DFT results

## elementary step Rh(cyclo[CCHCHCHCH])(COD)* → Rh(COD)* + cyclo[CCHCHCHCH]* over Rh(100), cod: 1,5-cyclooctadiene
rev-vdW-DF2 results
r(Rh···C) of the scissile bond in the transition structure: 3.12 Å
magnitude of the imaginary vibrational wavenumber at the saddle point, slab kept rigid: 34 cm⁻¹
net atomic Bader charges summed over the adsorbate in the transition state: -0.10 e
zero-point energy contribution to the forward activation barrier: 0.04 eV